Calculated properties

1. BiCdSbSn in No. 25: DFT-LDA near-Fermi-level density of states (DOS, window half-width ≈ 0.2 eV) 0.461 states/eV per atom, Fermi velocity averaged over the Fermi surface 6.935 10⁵ m/s